Calculated properties

crystal; symmetry; method; calculated VBM–CBM gap [eV]; measured
cobalt phosphosulfide (CoPS); Pca2₁, No. 29; HSE12s; 2.31; CoPS (pyrite-type derivative, tetragonal): band gap 0.4 eV (298 K)